Computed values

Task: estimate the PET-MAD-S 1.6 (machine-learned potential) result for the neutral point defect Srᵢ in Pd₅PtSr₄P₆ (Immm, No. 71) (supercell size: 32 atoms, reference: pure elements).
Answer: defect formation enthalpy ΔHf 2.77 eV

Task: estimate the HSE06 result for HgZn₂MgSeTe₃ (Pm, No. 6) (remark: doubtful).
Answer: harmonic mean of the directional hole effective masses 0.436 m_0

Task: estimate the HSE06 result for a (001)-oriented surface of AlTa₂O₆ (P4₂/mnm, No. 136) (17.9 Å thick layer).
Answer: valence band maximum below the vacuum level 5.57 eV

Task: estimate the PBEsol result for the neutral point defect V_{Au} in L21 InAu₂Zr (32-site supercell).
Answer: electronic density of states near the Fermi level (within about 0.4 eV) 0.348 states/eV per atom

Task: estimate the BEEF-vdW result for a nanosheet of Mn₃VTe₈.
Answer: electronic density of states near the Fermi level (within about 0.4 eV) 0.528 states/eV per atom, electron spin polarization in an energy window around EF 39.82 % and highest spin moment of any atom 3.215 μB

Task: estimate the r²SCAN+SOC result for the point defect Ta_{Hf} (site 1 of 2) in NbTiHf₂Si₈ (Pm, No. 6) (1 of 4 replaced).
Answer: electronic density of states near the Fermi level (within about 0.4 eV) 0.358 states/eV per atom

Q: What does HSE06 give for Nb2PtNi (I4/mmm)?
A: The electronic density of states near the Fermi level (within about 0.4 eV) is 0.559 states/eV per atom.

Task: estimate the rev-vdW-DF2 result for CuC₄NH₃I (P-1, No. 2) (remark: doubtful).
Answer: harmonic mean of the directional hole effective masses 2.181 m_0